Simulation summary

Calculations on AgCr2Te4 (Fd-3m) with r2SCAN+rVV10 yield a volume magnetization μ0M of 0.35 T and a spin polarisation P(EF) of 25 %.
Calculations on lanthanum ytterbium selenide (LaYbSe3) (Cmcm, no. 63) with r2SCAN+rVV10 yield an Im ε_inter at ħω = 3 eV of 2.1 and an Im ε_inter at ħω = 5 eV of 9.5.
Calculations on potassium cerium neptunium telluride (K3CeNp2Te6) (C2/m, no. 12) with HSE06 yield a calculated energy band gap of 1.46 eV.
Calculations on the 121Sb Mössbauer spectrum of LiSb3O4Br2 (Amm2) with r²SCAN yield an average isomer shift relative to InSb of -6.99 mm/s.